DFT results

1. diffusion of the pair of substitutional Ti and a vacancy on Al sites along the Σ5 (310)[001] symmetric tilt grain boundary in CsCl-type IrAl: RPBE (remark: not checked against measurements) ΔE_seg (reference: same defect in bulk IrAl, negative = segregation favored) -0.30 eV